First-principles data

Task: estimate the r²SCAN shifted to the HSE06 gap result for monoclinic PtAuTeO<sub>6</sub> [C2/c, No. 15].
Answer: real refractive index (589 nm) 2.25

Task: estimate the r²SCAN shifted to the HSE06 gap result for orthorhombic Rb<sub>2</sub>AgBrF<sub>3</sub> [Amm2, No. 38].
Answer: real refractive index (589 nm) 1.05

Task: estimate the r²SCAN+U shifted to the HSE06 gap result for monoclinic TbVO<sub>3</sub> [P2<sub>1</sub>/c, No. 14].
Answer: refractive index for 589 nm light polarised parallel to the b-axis 2.18, refractive index at 589 nm at 3° to the c axis 2.19 and RI at 589 nm (almost normal to the bc plane) 2.37

Q: What does r²SCAN shifted to the HSE06 gap give for monoclinic Na<sub>3</sub>Cr<sub>2</sub>NpSe<sub>6</sub> [C2/m, No. 12]?
A: The refractive index for 589 nm light polarised parallel to the b-axis is 2.33, the refractive index at 589 nm for light polarized at 18° to a is 2.55 and the refractive index at 589 nm at 37° to the c axis is 2.54.

Q: What does r²SCAN+rVV10 shifted to the HSE06 gap give for K2HfSnTe4 [P2/m]?
A: The real refractive index (589 nm) is 2.64.

Q: What does r²SCAN+rVV10 shifted to the HSE06 gap give for triclinic C<sub>28</sub>H<sub>16</sub>N<sub>4</sub>O<sub>2</sub>S<sub>2</sub> [P-1, No. 2]?
A: The real refractive index (589 nm) is 1.62.

Q: What does r²SCAN+rVV10 shifted to the HSE06 gap give for K2Cr2UTe6 [C2/m]?
A: The n(589 nm, E ⊥ ab) is 2.68, the refractive index for 589 nm light polarised parallel to the b-axis is 3.33 and the refractive index n along [100] at λ = 589 nm is 3.44.

Q: What does r²SCAN+rVV10 shifted to the HSE06 gap give for Sc2PuCl6 [C2/m]?
A: The real refractive index (589 nm) is 1.62.

Task: estimate the r²SCAN shifted to the HSE06 gap result for Cs4RuO5 [C2].
Answer: refractive index at 589 nm in a direction 3° from the b axis 1.95

Task: estimate the r²SCAN+rVV10 shifted to the HSE06 gap result for Li2LaPuSe4 [P2/m].
Answer: RI at 589 nm (almost normal to the bc plane) 2.47 and refractive index at 589 nm at 10° to the c axis 2.67

Task: estimate the r²SCAN+U+rVV10 shifted to the HSE06 gap result for monoclinic FeCl<sub>2</sub> [C2/m, No. 12].
Answer: refractive index at 589 nm at 6° to the c axis 1.88, RI at 589 nm (almost normal to the bc plane) 1.95 and refractive index for 589 nm light polarised parallel to the b-axis 1.98
In experiments on FeCl2 (lawrencite, R-3m), the refractive index is 1.567 (at 589 nm, in the basal plane).

Q: What does r²SCAN shifted to the HSE06 gap + SOC give for orthorhombic RbPo [Pbam, No. 55]?
A: The real refractive index (589 nm) is 2.18.

Q: What does r²SCAN shifted to the HSE06 gap give for monoclinic AgCdO<sub>2</sub> [C2/m, No. 12]?
A: The real refractive index (589 nm) is 2.15.

Task: estimate the r²SCAN+rVV10 shifted to the HSE06 gap result for monoclinic NaAuPaTe<sub>3</sub> [P2<sub>1</sub>/m, No. 11].
Answer: refractive index at 589 nm in a direction 35° from the b axis 3.51, refractive index at 589 nm at 44° to the c axis 3.54 and refractive index at 589 nm for light polarized at 44° to a 3.69

Task: estimate the r²SCAN+U shifted to the HSE06 gap result for tetragonal TlCeCu<sub>2</sub>F<sub>8</sub> [I422, No. 97].
Answer: real refractive index (589 nm) 1.28

Q: What does r²SCAN+rVV10 shifted to the HSE06 gap give for monoclinic RbAuBr<sub>2</sub>Cl [C2/m, No. 12]?
A: The real refractive index (589 nm) is 1.60.

Q: What does r²SCAN+rVV10 shifted to the HSE06 gap give for Rb2RhSe2 [Immm]?
A: The real refractive index (589 nm) is 1.60.

Q: What does r²SCAN shifted to the HSE06 gap give for monoclinic SrMnN<sub>2</sub> [P2<sub>1</sub>/c, No. 14]?
A: The real refractive index (589 nm) is 2.61.

Q: What does r²SCAN shifted to the HSE06 gap give for hexagonal Y<sub>3</sub>CoAlS<sub>7</sub> [P6<sub>3</sub>, No. 173]?
A: The n<sub>o</sub>(589 nm) is 2.47 and the refractive index along the c axis at 589 nm is 2.61.

Q: What does r²SCAN shifted to the HSE06 gap give for orthorhombic Ca<sub>5</sub>TaN<sub>4</sub>F<sub>2</sub> [Amm2, No. 38]?
A: The refractive index n along [100] at λ = 589 nm is 0.87, the refractive index for 589 nm light polarised parallel to the b-axis is 2.22 and the refractive index along the c axis at 589 nm is 2.20.

Task: estimate the r²SCAN+rVV10 shifted to the HSE06 gap result for monoclinic Tl<sub>2</sub>Ce<sub>2</sub>PaS<sub>6</sub> [C2/m, No. 12].
Answer: refractive index at 589 nm approximately along c* 2.40, refractive index at 589 nm for light polarized at 7° to a 2.69 and refractive index for 589 nm light polarised parallel to the b-axis 2.71

Task: estimate the r²SCAN+U shifted to the HSE06 gap result for triclinic MgVO<sub>3</sub> [P-1, No. 2].
Answer: refractive index at 589 nm at 52° to the c axis 2.05, refractive index at 589 nm in a direction 25° from the b axis 2.15 and refractive index at 589 nm for light polarized at 23° to a 2.38

Q: What does r²SCAN+rVV10 shifted to the HSE06 gap give for monoclinic Ag<sub>2</sub>NCl<sub>3</sub> [C2/m, No. 12]?
A: The real refractive index (589 nm) is 0.80.

Task: estimate the r²SCAN+rVV10 shifted to the HSE06 gap result for triclinic AgBrF<sub>3</sub> [P1, No. 1].
Answer: real refractive index (589 nm) 2.37

Task: estimate the r²SCAN shifted to the HSE06 gap result for rhombohedral YMg<sub>2</sub>Ti<sub>3</sub>S<sub>8</sub> [R-3m, No. 166].
Answer: real refractive index (589 nm) 2.14

Task: estimate the r²SCAN+U shifted to the HSE06 gap result for KEuMnO3 [Cmcm].
Answer: real refractive index (589 nm) 0.77

Task: estimate the r²SCAN+U shifted to the HSE06 gap result for triclinic MgCr<sub>2</sub>O<sub>2</sub>(PO<sub>4</sub>)<sub>2</sub> [P-1, No. 2].
Answer: real refractive index (589 nm) 1.90

Q: What does r²SCAN+rVV10 shifted to the HSE06 gap give for tetragonal Rb<sub>2</sub>AgAuCl<sub>6</sub> [I4/mmm, No. 139]?
A: The real refractive index (589 nm) is 1.49.

Q: What does r²SCAN+U+rVV10 shifted to the HSE06 gap give for K3NaV2Cl9 [C2/m]?
A: The refractive index at 589 nm for light polarized at 41° to a is 1.55, the refractive index at 589 nm at 41° to the c axis is 1.81 and the refractive index for 589 nm light polarised parallel to the b-axis is 1.82.

Q: What does r²SCAN+U shifted to the HSE06 gap give for tetragonal Na<sub>2</sub>CeYF<sub>8</sub> [I-4m2, No. 119]?
A: The n<sub>o</sub>(589 nm) is 1.45 and the refractive index along the c axis at 589 nm is 1.46.

Task: estimate the r²SCAN+rVV10 shifted to the HSE06 gap result for triclinic C<sub>24</sub>H<sub>12</sub>B<sub>2</sub>N<sub>4</sub>S<sub>4</sub> [P-1, No. 2].
Answer: real refractive index (589 nm) 2.47

Task: estimate the r²SCAN shifted to the HSE06 gap result for La2MgRhO6 [P21/c].
Answer: real refractive index (589 nm) 0.85